Calculated properties

Rh2Pd in I4/mmm, (100) surface, 4.0 Å film | BLYP | average DOS within approximately ±0.2 eV of the Fermi level 2.022 states/eV per atom
Nb6Mo5Rh in C2/m, neutral Rh on the Mo site (RhMo) (site 2 of 3), 24 atoms per supercell, pure elements as reference | r²SCAN | formation energy -0.6 eV